Simulation summary

When a film of Cmcm Hf$_3$AlN(021) on R$\bar{3}$c InBO$_3$(10$\bar{1}$1) is calculated with r2SCAN+rVV10 with HSE06 band edges (remark: this method failed a lab check: a barrier's change between two metals on one substrate), the electron barrier is 0.805 eV and the hole barrier is 3.96 eV.
We ran r2SCAN+rVV10 on P63/mmc PtSb(10-11) on Fm-3m MnO(100) and found that its shortest distance across is 2.30 Å and its interface dipole is 1.55 eV.
When C2221 Y3TaO7(100) on F-43m CdSe(110) is calculated with r2SCAN+rVV10, the work of separation is 0.829 J/m², the shortest distance across is 2.19 Å and the interface dipole is -2.00 eV.
When a CH/SnSe$_2$ heterobilayer is calculated with r2SCAN+rVV10 with HSE06 band edges (remark: unreliable, as it has next to no gap), the electron barrier from the lower sheet into the upper is 3.49 eV.
When Fm$\bar{3}$m YN(100) deposited on P6$_3$mc CdS(10$\bar{1}$0), coincidence cell 2 is calculated with r2SCAN+rVV10 with HSE06 band edges, the valence offset (film less substrate) is 0.686 eV and the conduction offset (film less substrate) is -0.440 eV.
When Sb(0001) on ZrO2(−111) (baddeleyite structure) is calculated with r2SCAN+rVV10, the spacing is 2.00 Å.
We ran r2SCAN+rVV10 with HSE06 band edges on a film of Pm$\bar{3}$m AuZn(110) on P2$_1$/c La$_2$Si$_2$O$_7$(011) (remark: this method failed a lab check: a barrier's change between two metals on one substrate) and found that its electron barrier is 4.13 eV and its hole barrier is 2.82 eV.
When Pm$\bar{3}$m BaZrO$_3$(110)/R$\bar{3}$ MgTiO$_3$(10$\bar{1}$4) is calculated with r2SCAN+rVV10, the work of separation is 1.89 J/m², the shortest distance across is 1.82 Å and the interface dipole is -0.509 eV.
When Cmc21 Si2N2O(110) on P42/mnm MgTa2O6(101) is calculated with r2SCAN+rVV10 with HSE06 band edges, the valence offset (film less substrate) is 0.761 eV and the conduction offset (film less substrate) is 2.97 eV.
We ran r2SCAN+rVV10 with HSE06 band edges on P63/mmc Ti3Al(0001) on Amm2 BaTiO3(100) (remark: this method failed a lab check: a barrier's change between two metals on one substrate) and found that its electron barrier is 0.137 eV and its hole barrier is 3.38 eV.
When Pm$\bar{3}$n V$_3$Si(110)/Pm$\bar{3}$m SrTiO$_3$(110) is calculated with r2SCAN+rVV10, the shortest distance across is 1.85 Å and the interface dipole is -0.0878 eV.
When Im$\bar{3}$m Mo(100)/P6$_3$mc ZnO(10$\bar{1}$0) is calculated with r2SCAN+rVV10 (remark: this method failed a lab check: work of separation), the work of separation is 2.47 J/m².
We ran r2SCAN+rVV10 on a film of Zr(0001) on rock salt-structured NaCl(001) (remark: this method failed a lab check: a work of adhesion's change between two substrates) and found that its work of separation is 0.580 J/m², its work of adhesion (at most twice the metal's surface energy) is 0.580 J/m² and its contact angle is 135 degrees.
We ran r2SCAN with HSE06 band edges on Al$_2$O$_3$ covered by Pt$_3$Sc (remark: a learned potential made the glass; doubtful) and found that its hole barrier is 3.73 eV.
When tetragonal FeGa$_3$ in P4$_2$/mnm, #136 is calculated with DFT (r2SCAN), the net moment is 0.0 μB per atom.
We ran r2SCAN+rVV10 with HSE06 band edges on a film of Fm$\bar{3}$m Fe$_3$Si(110) on Pnma GdScO$_3$(100) (remark: this method failed a lab check: a barrier's change between two metals on one substrate; 4f levels left out) and found that its electron barrier is 2.46 eV and its hole barrier is 3.82 eV.